According to DFT-r2SCAN, HfTi₂Ag (P4/mmm) has an imaginary part of the interband dielectric function at 3 eV of 12 and an imaginary part of the interband dielectric function at 5 eV of 6.1.

At the DFT-r2SCAN level, LaHfZrIr₂ (I-4m2) shows an imaginary part of the interband dielectric function at 0.5 eV of 50, an imaginary part of the interband dielectric function at 0.75 eV of 27, an imaginary part of the interband dielectric function at 1 eV of 22, an imaginary part of the interband dielectric function at 1.25 eV of 23, an imaginary part of the interband dielectric function at 1.5 eV of 23 and an imaginary part of the interband dielectric function at 2 eV of 21.